{"formula": "Mg2RhGe2", "sg": "P4/mbm", "xc": "r²SCAN", "CIELAB lightness L*": 74, "a* value": 0.00, "CIELAB b*": -5, "chroma C*": 5}
{"formula": "Sr2CuAu3Sb4", "sg": "P-4m2", "xc": "r²SCAN+rVV10", "CIELAB lightness L*": 74, "a* value": -1, "CIELAB b*": -2, "chroma C*": 2}
{"formula": "Ti3Pt2Ga", "sg": "P4/mmm", "xc": "r²SCAN", "CIELAB lightness L*": 79, "a* value": 2, "CIELAB b*": 3, "chroma C*": 4}
{"formula": "TaNbGe", "sg": "Pnma", "xc": "r²SCAN", "CIELAB lightness L*": 78, "a* value": 0.00, "CIELAB b*": 4, "chroma C*": 4}
{"formula": "PdGa6", "sg": "Cmcm", "xc": "r²SCAN", "CIELAB lightness L*": 90, "a* value": 0.00, "CIELAB b*": 1, "chroma C*": 1}
{"formula": "Ag3Bi3SnSe8", "sg": "R-3m", "xc": "r²SCAN+rVV10", "CIELAB lightness L*": 79, "a* value": -1, "CIELAB b*": -5, "chroma C*": 5}
{"formula": "YPdGa4", "sg": "Cmcm", "xc": "r²SCAN", "CIELAB lightness L*": 84, "a* value": 0.00, "CIELAB b*": 1, "chroma C*": 1}
{"formula": "La3Si3Cl2", "sg": "C2/m", "xc": "r²SCAN+rVV10", "CIELAB lightness L*": 67, "a* value": 2, "CIELAB b*": -1, "chroma C*": 2}